Calculated properties

* HfO2 (hafnium oxide) (No. 137): r2SCAN meta-GGA (remark: doubtful: it includes the strain energy of another functional's geometry) relative energy vs. the Pbca polymorph 40.44 meV/atom
* CdAs (cadmium arsenide) (No. 225): optB86b-vdW (remark: doubtful: it includes the strain energy of another functional's geometry) relative energy vs. the Pbca polymorph 159.1 meV/atom
* CdSb (cadmium antimonide) (No. 216): r2SCAN meta-GGA (remark: doubtful: it includes the strain energy of another functional's geometry) relative energy vs. the Pbca polymorph 252.6 meV/atom
* α-WO3 (No. 129): r2SCAN meta-GGA relative energy vs. the Pbca polymorph 6.66 meV/atom